Computed values

## Ba6 Pd1 Rh1 (space group C2/m), neutral missing barium atom (v_Ba) (site 1 of 2), 32-atom simulation cell
r²SCAN+SOC results
density of states within about 0.4 eV of the Fermi energy: 0.779 states/eV per atom

## HfZr4N5 (space group I4/mmm), Ti substituting for Zr (site 1 of 2), 12.5% Ti
PBEsol results
density of states within about 0.4 eV of the Fermi energy: 0.336 states/eV per atom